Computed values

Task: estimate the WC result for tetragonal PbTiO3 (-0.75% uniaxial strain along [110]) (remark: doubtful: it relaxed to a cell whose proportions differ from the given one's by over 8%).
Answer: strain energy 0.556 meV/atom and uniaxial stress σ (positive in tension) -1.914 GPa

Q: What does r2SCAN give for BaAg2SnS4 (I222, #23) (-2.4% uniaxial strain along [010])?
A: The strain energy is 1.374 meV/atom and the uniaxial stress σ (positive in tension) is -0.735 GPa.

Q: What does r2SCAN give for zinc-blende ZnTe (+2.4% uniaxial strain along [001], other dimensions held)?
A: The strain energy is 3.456 meV/atom and the uniaxial stress σ (positive in tension) is 1.690 GPa.

Q: What does MACE-MPA-0 (machine-learned potential) give for CsPbTlCl6 (P312, #149) (-1% biaxial strain in the (11-20) plane)?
A: The strain energy is 0.358 meV/atom and the avg. in-plane stress (+ = tension) is -0.129 GPa.

Q: What does r2SCAN give for Ba2SrCl6 (P-62m, #189) (+1.5% shear strain between [1-100] and [0001])?
A: The strain energy is 0.401 meV/atom and the shear stress σs is 0.307 GPa.

Q: What does MEAM (force field) give for VPd (Pmma, #51) (+1.5% uniaxial strain along [100], other dimensions held)?
A: The strain energy is 3.118 meV/atom and the uniaxial stress σ (positive in tension) is 4.555 GPa.

Q: What does HSE06 give for HgInPTe (R3m, #160) (+3% biaxial strain in the (10-10) plane)?
A: The strain energy is 15.61 meV/atom and the avg. in-plane stress (+ = tension) is 2.719 GPa.

Q: What does r2SCAN give for Cd2Be2S3Se (R3m, #160) (-1.5% uniaxial strain along [1-100])?
A: The strain energy is 1.017 meV/atom and the uniaxial stress σ (positive in tension) is -1.071 GPa.

Q: What does Tersoff (force field) give for zinc-blende BeO (+3% biaxial strain in the (001) plane, other dimensions held)?
A: The strain energy is 19.97 meV/atom and the avg. in-plane stress (+ = tension) is 13.59 GPa.

Q: What does EAM (force field) give for FePt2Ni (P4/mmm, #123) (-0.75% uniaxial strain along [001])?
A: The strain energy is 0.123 meV/atom and the uniaxial stress σ (positive in tension) is -0.403 GPa.

Q: What does TPSS give for Ge2Sn4Se5Te (P3m1) (-1.5% biaxial strain in the (11-20) plane)?
A: The strain energy is 3.114 meV/atom and the avg. in-plane stress (+ = tension) is -1.290 GPa.

Q: What does PBEsol+D3(BJ) give for Li2TlAlSe4 (I-4, #82) (-3% biaxial strain in the (001) plane)?
A: The strain energy is 4.739 meV/atom and the avg. in-plane stress (+ = tension) is -1.108 GPa.

Task: estimate the r²SCAN+D4 result for Sb2S2Te (R-3m, #166) (-0.75% biaxial strain in the (0001) plane).
Answer: strain energy 0.906 meV/atom and avg. in-plane stress (+ = tension) -0.722 GPa

Q: What does PET-OMat-S (machine-learned potential) give for cubic perovskite CsHgF3 (-1.2% biaxial strain in the (111) plane)?
A: The strain energy is 1.071 meV/atom and the avg. in-plane stress (+ = tension) is -0.703 GPa.

Task: estimate the PBEsol result for In3Ga2As4Sb (R3m, #160) (+2% biaxial strain in the (0001) plane).
Answer: strain energy 7.392 meV/atom and avg. in-plane stress (+ = tension) 2.107 GPa

Q: What does r2SCAN give for LiZrRhSn (F-43m, #216) (-1.5% biaxial strain in the (001) plane)?
A: The strain energy is 5.192 meV/atom and the avg. in-plane stress (+ = tension) is -3.107 GPa.

Task: estimate the r2SCAN result for CaSnTe2 (P4/mmm, #123) (-4.5% biaxial strain in the (001) plane, other dimensions held).
Answer: strain energy 57.15 meV/atom and avg. in-plane stress (+ = tension) -7.057 GPa

Task: estimate the SevenNet-l3i5 (machine-learned potential) result for BaMgAl3 (I-4m2, #119) (+2% uniaxial strain along [100]).
Answer: strain energy 1.382 meV/atom and uniaxial stress σ (positive in tension) 0.880 GPa

Q: What does SCAN+rVV10 give for TlAuI2 (C2/m, #12) (+0.5% uniaxial strain along [001])?
A: The strain energy is 0.037 meV/atom and the uniaxial stress σ (positive in tension) is 0.072 GPa.

Task: estimate the optB88-vdW result for NaAg3HfS4 (P-43m, #215) (+3.38% shear strain between [001] and [110]).
Answer: strain energy 0.214 meV/atom and shear stress σs 0.327 GPa

Task: estimate the PET-OMat-S (machine-learned potential) result for NbRuSi (P-6m2, #187) (+3% biaxial strain in the (10-10) plane).
Answer: strain energy 23.29 meV/atom and avg. in-plane stress (+ = tension) 7.948 GPa

Task: estimate the rVV10 result for In2CdF4 (I4/mmm, #139) (+2.4% biaxial strain in the (001) plane).
Answer: strain energy 5.731 meV/atom and avg. in-plane stress (+ = tension) 2.136 GPa

Q: What does PBEsol give for Li2CdI4 (P-42m, #111) (+2.4% biaxial strain in the (001) plane)?
A: The strain energy is 0.997 meV/atom and the avg. in-plane stress (+ = tension) is 0.189 GPa.

Task: estimate the PBEsol result for Ga2Al2PAs3 (Fmm2, #42) (-0.75% biaxial strain in the (001) plane).
Answer: strain energy 0.919 meV/atom and avg. in-plane stress (+ = tension) -0.896 GPa